Calculated properties

We ran r²SCAN on Co₁₇NiP₉ (Cm, no. 8) (remark: doubtful) and found that its unit-cell edge length a is 8.856 angstrom, its unit cell dimension b is 9.840 angstrom and its c is 6.651 angstrom.
We ran r²SCAN on Mn on the Pt site in PtPd₂Al (I4/mcm, no. 140) (substitution level 1/8) and found that its unit-cell edge length a is 5.420 angstrom, its c is 7.955 angstrom, its avg. dopant–NN distance (12 neighbors) is 2.763 angstrom and its change in average atomic volume is 0.307 %.